{"formula": "diamond cubic Si", "sg": "Fd-3m", "case": "Au on Si's site next to Sb on Si's site, net spin 1 μB at charge +1 and 2 μB at charge 0", "xc": "DD-r2SCAN", "remark": "the spin is unsure; such values missed their lab check", "vertical emission energy for radiative capture of an electron by the defect in charge state +1 [eV]": 0.77, "vertical photoionization energy for electron emission from charge state 0 [eV]": 0.98, "vertical PL energy, valence band hole captured by the defect at q = 0 [eV]": 0.17, "vertical photoionization energy for hole emission from charge state +1 [eV]": 0.38}